Rh (Fm-3m), Ag substituting for Rh at the unstable stacking fault for 1/6[11-2] slip on (111); PBEsol on r2SCAN geometries (remark: not checked against measurements); E_seg at the site nearest the fault plane, negative for binding: -0.195 eV
GaN (P6_3mc), substitutional Sb on the N site at the (11-20) prismatic stacking fault, displacement vector 1/2[1-101], charge state 0; HSE06 on r2SCAN geometries (remark: not checked against measurements); E_seg at the site nearest the fault plane, negative for binding: -0.965 eV
SiC (F-43m), Hf solute atom at an Si lattice site, coherent TB on (111),, rotational twin, defect charge q = 0; DFT (r2SCAN) (remark: not checked against measurements); E_seg at the site nearest the fault plane, negative for binding: 0.025 eV; E_seg at the most stable site near the fault, negative for binding: -0.183 eV; Δγ per 1% of sites (dilute random solution estimate): -2.0 mJ/m²
Mo in place of one Ti atom in the top plane of the Ti(0001) surface; RPBE on rescaled rev-vdW-DF2 geometries (remark: the same calculation in rev-vdW-DF2 missed its lab check on pure metals; magnetic, but relaxed without spin; reference state: run without spin, though it may be magnetic); segregation energy relative to the equivalent site 4.5 Å below the surface (negative if this site is favored): -0.25 eV
Os (P63/mmc), Li on Os's site at the I2 stacking fault on (0001); DFT (r2SCAN) (remark: not checked against measurements; the reference site may not be converged); E_seg at the site nearest the fault plane, negative for binding: -0.426 eV
Ge (Fd-3m), Si solute atom at an Ge lattice site, coherent TB on (111),, charge state 0; HSE06 on r2SCAN geometries (VASP) (remark: not checked against measurements); E_seg at the site nearest the fault plane, negative for binding: 0.010 eV; E_seg at the most stable site near the fault, negative for binding: -0.005 eV
F in place of one Si atom 3.0 Å below the Co/Si-terminated CoSi(100) surface, F relaxes off the site; r2SCAN+rVV10 on rescaled rev-vdW-DF2 geometries (remark: the same calculation in rev-vdW-DF2 missed its lab check on pure metals; the slab may have a lower magnetic state); segregation energy relative to the equivalent site 4.4 Å below the surface (negative if this site is favored): -0.44 eV
BN (F-43m), N vacancy at the (111) coherent twin boundary, rotational twin, defect charge q = +1; DFT (r2SCAN) (remark: not checked against measurements); dopant segregation energy at the site closest to the fault plane, taken from the side of the polar fault with the lower dopant energy, negative values meaning segregation is favored: 0.177 eV; minimum segregation energy over sites near the planar fault, for the side of the polar fault on which the defect has the lower energy, negative if bound to the fault: 0.044 eV